transition-state theory on optB88-vdW//r2SCAN+rVV10 (no better than guessing on published processes) predicts that the initial uptake of Mo(CO)6 after the inhibitor 1,3-dimethylimidazol-2-ylidene (100 Pa; a full layer wherever it stays) on clean Mo(110) vs. amorphous SiO2 with 4.1 OH/nm² (precursor pressure at the surface 10 Pa) (remark: r2SCAN+rVV10 missed its lab check on sticking probabilities; first steps on ideal surfaces, not a film's selectivity; one patch of a glass that a learned potential made; the slab has a lower form; this approach missed its lab check on selectivity; uptake on Mo(110) may be too high; uptake on SiO2 may be too high) has a log10 of the uptake selectivity for Mo(110) over SiO2 (ratio of rates) at 150 °C of -8.9, a log10 of the uptake selectivity for Mo(110) over SiO2 (ratio of rates) at 250 °C of -7.8 and a log10 of the uptake selectivity for Mo(110) over SiO2 (ratio of rates) at 350 °C of -7.1.